First-principles data

Task: estimate the GFN1-xTB (tight binding) result for Ga3PAs2 in Cm, no. 8 (uniaxially strained by +1.2% along [001]).
Answer: volume 23.6 Å³/atom

Q: What does vdW-DF-cx give for Ta4AsBr in P4mm, no. 99?
A: The volume is 19.4 Å³/atom.